First-principles data

- ordered InP$_{0.4}$As$_{0.6}$ (R3m, No. 160): PET-MAD-S 1.6 (machine-learned potential) Voigt–Reuss–Hill shear modulus 26.01 GPa, VRH Young's modulus 68.08 GPa, elastic stiffness constant C$_{11}$ 100.1 GPa, elastic stiffness constant C$_{12}$ 41.74 GPa, elastic stiffness constant C$_{13}$ 35.52 GPa, elastic stiffness constant C$_{33}$ 108.0 GPa
- Ba$_2$ScAuO$_6$ (Fm$\bar{3}$m, No. 225): vdW-DF3-opt1 Voigt–Reuss–Hill shear modulus 88.05 GPa, VRH Young's modulus 221.2 GPa, elastic stiffness constant C$_{11}$ 277.9 GPa, elastic stiffness constant C$_{12}$ 87.59 GPa, elastic stiffness constant C$_{44}$ 83.61 GPa
- PtAs$_2$ (Pa$\bar{3}$, No. 205): PET-OMAD-S (machine-learned potential) Voigt–Reuss–Hill shear modulus 76.96 GPa, VRH Young's modulus 195.7 GPa, elastic stiffness constant C$_{11}$ 274.5 GPa, elastic stiffness constant C$_{12}$ 76.67 GPa, elastic stiffness constant C$_{44}$ 65.00 GPa, ν$_{VRH}$ 0.271
- Ba$_2$AuP (R3m, No. 160): PBEsol Voigt–Reuss–Hill shear modulus 13.75 GPa, VRH Young's modulus 35.63 GPa, elastic stiffness constant C$_{11}$ 46.11 GPa, elastic stiffness constant C$_{12}$ 22.33 GPa, elastic stiffness constant C$_{13}$ 19.71 GPa